DFT results

gas-phase dissociative electron attachment e⁻ + MeNO2 → CH2NO2 + H⁻, parent molecule: nitromethane; B2GP-PLYP-D3(BJ)//ωB97X-D3(BJ) (remark: not checked against measurements); thermochemical threshold at 0 K 3.70 eV
gas-phase electron-impact dissociative ionization Ta(OH) + e⁻ → OH⁺ + Ta + 2e⁻; B2GP-PLYP-D3(BJ)//ωB97X-D3(BJ) (remark: not checked against measurements; includes a large, rough spin-orbit shift; spin-contaminated; an atom's spin-orbit lowering may be too small); thermochemical threshold at 0 K 17.62 eV